DFT results

r2SCAN+rVV10 predicts that the ligand transfer F* + Ga(NMe2)3 → NMe2* + GaF(NMe2)2, which hands NMe2 to a top Al atom (originally bonded to 5 F) on 5-fold site of α-AlF3(01-12) (periodic surface cell, 1.92 nm² in area) (remark: the saddle may be that of another motion) has a r(N-Al) at the TS, bond formed of 1.87 Å, a r(Ga-F) at the TS, bond formed of 1.87 Å, an interatomic Ga-N distance in the activated complex (bond cleaved by the reaction) of 3.67 Å and a minimum possible magnitude of the TS imaginary frequency of 42 cm^-1.